{"compound": "Ti7Al13", "space_group": "P4/mmm", "method": "r²SCAN", "shear modulus [GPa]": 82, "Young's modulus E [GPa]": 199}
{"compound": "Gd4NiSi3O13", "space_group": "P63", "method": "r²SCAN", "shear modulus [GPa]": 55, "Young's modulus E [GPa]": 147}
{"compound": "ordered ZnSnSb0.5P1.5", "space_group": "C2", "method": "r²SCAN+rVV10", "shear modulus [GPa]": 38, "Young's modulus E [GPa]": 97}
{"compound": "BaSiP2", "space_group": "I-42d", "method": "r²SCAN+rVV10", "shear modulus [GPa]": 33, "Young's modulus E [GPa]": 83}
{"compound": "Ti3Co4Cu", "space_group": "R-3m", "method": "r²SCAN", "shear modulus [GPa]": 80, "Young's modulus E [GPa]": 207}
{"compound": "LaB2C2", "space_group": "P4/mbm", "method": "r²SCAN", "shear modulus [GPa]": 120, "Young's modulus E [GPa]": 292}
{"compound": "Y4Ge3", "space_group": "I-43d", "method": "r²SCAN+rVV10", "shear modulus [GPa]": 48, "Young's modulus E [GPa]": 118}
{"compound": "RhAuBi2", "space_group": "P-3m1", "method": "r²SCAN", "shear modulus [GPa]": 24, "Young's modulus E [GPa]": 66}
{"compound": "D023 TiAl3", "space_group": "I4/mmm", "method": "r²SCAN", "shear modulus [GPa]": 94, "Young's modulus E [GPa]": 222, "measured": "TiAl3 (D0_22, I4/mmm): Young's modulus 215.7 GPa; TiAl3 (tI8, I4/mmm): shear modulus 93 GPa (polycrystal, average of single-crystal constants)"}
{"compound": "Tl2Ti2O5", "space_group": "C2/m", "method": "r²SCAN", "shear modulus [GPa]": 23, "Young's modulus E [GPa]": 63}
{"compound": "MgGaAlO4", "space_group": "P4122", "method": "r²SCAN", "shear modulus [GPa]": 117, "Young's modulus E [GPa]": 294}
{"compound": "Cr2IrNb3O12", "space_group": "I41md", "method": "r²SCAN+U", "shear modulus [GPa]": 97, "Young's modulus E [GPa]": 255}
{"compound": "NaLiSc2Hf4S12", "space_group": "Cm", "method": "r²SCAN", "shear modulus [GPa]": 20, "Young's modulus E [GPa]": 50}
{"compound": "Mg3MnO4", "space_group": "Cmmm", "method": "r²SCAN+U", "shear modulus [GPa]": 112, "Young's modulus E [GPa]": 274}
{"compound": "AcSnGe", "space_group": "Cmcm", "method": "LDA", "shear modulus [GPa]": 31, "Young's modulus E [GPa]": 79}
{"compound": "CuP15", "space_group": "P21/c", "method": "r²SCAN", "shear modulus [GPa]": 11, "Young's modulus E [GPa]": 28}
{"compound": "AlTaN2", "space_group": "P63/mmc", "method": "r²SCAN", "shear modulus [GPa]": 248, "Young's modulus E [GPa]": 590}
{"compound": "Ir3In3Ge4", "space_group": "Im-3m", "method": "r²SCAN", "shear modulus [GPa]": 56, "Young's modulus E [GPa]": 147}
{"compound": "IrP3O9", "space_group": "Cc", "method": "r²SCAN", "shear modulus [GPa]": 41, "Young's modulus E [GPa]": 102}
{"compound": "ordered Sr6Ti5Ge0.5Si0.5O18", "space_group": "P2/m", "method": "r²SCAN", "shear modulus [GPa]": 119, "Young's modulus E [GPa]": 295}
{"compound": "Sr6Pb2O", "space_group": "Fm-3m", "method": "r²SCAN", "shear modulus [GPa]": 28, "Young's modulus E [GPa]": 65}
{"compound": "Mg6Sn7O20", "space_group": "P-1", "method": "r²SCAN", "shear modulus [GPa]": 80, "Young's modulus E [GPa]": 204}
{"compound": "Rb3YF6", "space_group": "Ia-3", "method": "r²SCAN+rVV10", "shear modulus [GPa]": 10, "Young's modulus E [GPa]": 26}
{"compound": "Pt3GaGe5", "space_group": "P3m1", "method": "r²SCAN", "shear modulus [GPa]": 25, "Young's modulus E [GPa]": 72}
{"compound": "Nb3Au", "space_group": "P4/nmm", "method": "r²SCAN", "shear modulus [GPa]": 36, "Young's modulus E [GPa]": 101}
{"compound": "ordered In0.5Ga1.5O3", "space_group": "P-1", "method": "r²SCAN", "shear modulus [GPa]": 70, "Young's modulus E [GPa]": 184}
{"compound": "Nb2GeC MAX phase", "method": "r²SCAN", "shear modulus [GPa]": 108, "Young's modulus E [GPa]": 276}
{"compound": "Ti2NS2", "space_group": "P-3m1", "method": "r²SCAN", "shear modulus [GPa]": 33, "Young's modulus E [GPa]": 83}
{"compound": "La2SbN", "space_group": "Cmcm", "method": "r²SCAN", "shear modulus [GPa]": 30, "Young's modulus E [GPa]": 78}
{"compound": "Sr2PdO3", "space_group": "Immm", "method": "r²SCAN", "shear modulus [GPa]": 63, "Young's modulus E [GPa]": 159}
{"compound": "Ruddlesden-Popper Sr2HfO4", "space_group": "I4/mmm", "method": "r²SCAN", "shear modulus [GPa]": 77, "Young's modulus E [GPa]": 195}
{"compound": "CuAlO(OH)2", "space_group": "P21", "method": "r²SCAN+D4", "shear modulus [GPa]": 56, "Young's modulus E [GPa]": 146}